Simulation summary

[r²SCAN shifted to the HSE06 gap] Dy3FeGaSe7 (No. 173): zero-frequency electronic refractive index = 2.61, high-frequency dielectric constant = 6.80, n(589 nm) = 2.76, long-wavelength birefringence = 0.053, birefringence (λ = 589 nm) = 0.078, absorption threshold for vertical transitions at α = 1 μm⁻¹ = 2.55 eV
[r2SCAN] Ti3BiN (No. 63): Im ε_inter at ħω = 0.5 eV = 54, Im ε_inter at ħω = 0.75 eV = 58, Im ε_inter at ħω = 1 eV = 40, Im ε_inter at ħω = 1.25 eV = 28, Im ε_inter at ħω = 1.5 eV = 24, Im ε_inter at ħω = 2 eV = 16
[r2SCAN] CrFe2Rh3 (No. 65): mean Bader atomic volume of chromium = 10.4 Å^3, mean Bader atomic volume of iron = 10.3 Å^3, mean Bader atomic volume of rhodium = 16.9 Å^3
[r2SCAN] Sr2ScNi3As4 (No. 115): arsenic 4p occupation number per atom = 4.1, arsenic 4p band centre (filled states only, Fermi level at zero) = -3.45 eV
[r2SCAN] Sc2HfZr (Pmm2): scandium 3d occupation number per atom = 1.8, scandium 3d band centre (filled states only, Fermi level at zero) = -1.07 eV, hafnium 5d occupation number per atom = 3.1, hafnium 5d band centre (filled states only, Fermi level at zero) = -1.31 eV, zirconium 4d occupation number per atom = 3.2, zirconium 4d band centre (filled states only, Fermi level at zero) = -1.30 eV
[r²SCAN+rVV10] Ag2Te2Se (No. 2): PDOS(EF) of silver 4d orbitals per eV per atom of Ag = 0.042, PDOS(EF) of tellurium 5s orbitals per eV per atom of Te = 0.004, PDOS(EF) of tellurium 5p orbitals per eV per atom of Te = 0.25, PDOS(EF) of selenium 4p orbitals per eV per atom of Se = 0.16
[HSE06] CuAlSnS4 (No. 74): calculated energy gap = 1.46 eV
[HSE06] RbH3Cl4 (No. 167): calculated minimum direct band gap = 7.07 eV, calculated Eg^SOC = 6.99 eV